{"compound": "Ge3Si3N8", "space_group": "C2", "method": "DFT-PBE", "remark": "doubtful: it includes the strain energy of another functional's geometry", "formation energy [eV/atom]": -0.46}
{"compound": "BaNi2PAs", "space_group": "I4mm", "system": "+1% biaxial strain in the (001) plane", "method": "PET-MAD-S 1.6 (machine-learned potential)", "energy relative to the unstrained cell [meV/atom]": 1.234, "mean in-plane stress, positive in tension [GPa]": 1.021}